At the HSE06 hybrid DFT level, Ca2ZrTiAs4 in P2/m shows a calculated Eg of 0.00 eV.
At the HSE06 hybrid DFT level, RbNaNpBr6 in P-31c shows a calculated Eg of 3.14 eV.
According to r2SCAN+rVV10, NaLiHfCl6 in P-31c has a calculated Eg of 4.59 eV.
At the r2SCAN meta-GGA level, TlAl(CO3)2 in R-3 shows a calculated Eg of 4.47 eV.